* Mo2Ru5Co (space group Amm2, orthorhombic): LAK V/N 14 Å^3/atom
* Pb2SbVO6 (space group P4/mmm, tetragonal): PBE DOS at the Fermi level 0.251 states/eV per atom, spin polarization near the Fermi level 82.19 %, largest on-site spin moment 1.476 μ_B
* VReS4, sheet, +2% biaxial strain in its plane: r2SCAN CBM effective mass 0.52 mₑ
* Mg2N2O7 (space group C2/m, monoclinic): PBEsol CBM effective mass 0.68 mₑ
* SrVB3O7 (space group Cmme, orthorhombic): PBE+U magnetic moment per atom 0.2 μB per atom
* Ni2HfTiO6 (space group R3, rhombohedral): RPBE V/N 11 Å^3/atom
* zinc blende SiGe, shear strain of +3.38% between the [110] and [001] directions: AM05 E_strain 5.445 meV atom⁻¹, shear stress τ 2.333 GPa
* YSc2InN4 (space group P2/m, monoclinic), -0.5% uniaxial strain parallel to [001]: PET-MAD-S 1.6 (machine-learned potential) V/N 12 Å^3/atom